{"compound": "trigonal GaAl₂P₃ (gallium aluminum phosphide)", "space_group": "P3m1", "system": "carriers: electrons, per-atom: 0.1", "method": "DFT (r2SCAN)", "r2SCAN-calculated critical temperature for superconductivity at an electron doping level of 0.1 per atom [K]": 0.8, "superconducting critical temperature T_c at an electron doping of 0.1 per atom (anisotropic theory, r2SCAN) [K]": 1.0, "r2SCAN electron-phonon coupling constant λ at a doping of 0.1 electrons per atom": 0.41, "logarithmic moment ω_log of the r2SCAN Eliashberg spectral function at a doping level of 0.1 e⁻/atom [meV]": 19.7}